r2SCAN+rVV10 gives InSbSe (C2/m, #12) a density of 6.13 g/cc, an energy above the lowest-energy combination of other phases of 88 meV/atom, an E_coh of 3.05 eV per atom and a DOS at the Fermi level of 0.28 per eV per atom. DFT (LDA) gives FeAg24Sn7 (Imm2, #44) (remark: the magnetic order is undecided) a largest local moment of 2.95 Bohr magnetons, a saturation magnetization of 0.06 T, an absolute value of the spin polarization at EF of 27 % and a lowest energy among non-FM spin configurations, referenced to FM of 2 meV per magnetic atom.